Q: What does r2SCAN+rVV10 give for the reaction NH2* + H* → NH3(g) (recombinative desorption) at two neighbouring top atoms (Ga-NH2 and Ga-H) on Sc-substituted GaN(0001) (one Sc at the closest equivalent top-layer position with no bond to the reaction site, surface otherwise H-covered) (θ(H) = 3/4, in-plane cell area 1.05 nm²) (remark: the surface rearranged as it relaxed)?
A: The d(N–H) at the TS (bond formed) is 1.37 Å, the TS bond length of the Ga–H bond that is cleaved is 1.86 Å, the TS bond length of the Ga–N bond that is cleaved is 1.96 Å and the lower bound on ν_imag at the transition state is 1191 cm^-1.

Task: estimate the r2SCAN+rVV10 result for the reaction O-SiMe3* + NH2 → O-SiMe2(CH2)* + NH3 (hydrogen abstraction by a radical; following O-H* + SiMe3(NMe2) → O-SiMe3* + HNMe2; the grafted Si is bonded to one O of the surface) on SiO2(101) surface (α-cristobalite) bearing 4.9 OH/nm² as single silanols (surface supercell of 1.63 nm²).
Answer: d(N–H) at the TS (bond formed) 1.34 Å, TS bond length of the C–H bond that is cleaved 1.27 Å and lower bound on ν_imag at the transition state 1280 cm^-1